Calculated properties

In3Te4 (space group P-43m), Bi substituting for In, 1 in 12
functional: r²SCAN+D3(BJ)
remark: doubtful: it includes the strain energy of another functional's geometry
substitution energy: 0.77 eV

tetragonal N5Ti4Zr (space group I4/m), carbon at the nitrogen position (next to 5 Ti and 1 Zr), 1 of 15 replaced
functional: DFT-PBEsol
substitution energy: 1.83 eV